crystal, space group, functional, remark, total magnetic moment per atom [μ_B/atom]
cesium rubidium indium sulfide (CsRbIn₂S₄), "C2/c, monoclinic", DFT-r2SCAN, -, 0.0
In5As4P, Cm, DFT-r2SCAN, -, 0.0
calcium metatantalate, "Pbcn, orthorhombic", DFT-HSE06, -, 0.0
Ru₁₈Ni₆Ca₉K₂P₂₄, "C222, orthorhombic", DFT-r2SCAN, the magnetic order is undecided, 0.0
rubidium copper oxide (Rb₃CuO₂), "P4₁2₁2, tetragonal", r2SCAN+rVV10, -, 0.0
cobalt nickel hydride (CoNi₂H), "P3̄m1, trigonal", DFT-r2SCAN, -, 0.7
W₇LaCa₇SbO₃₂, "P4̄, tetragonal", DFT-r2SCAN, -, 0.0
orthorhombic beryllium silicon nitride, -, BEEF-vdW, -, 0.0